DFT results

crystal  space group  method  largest spin moment on one atom [μB]
V4Cr3CaO12  P-1, #2  PBE+U  3.710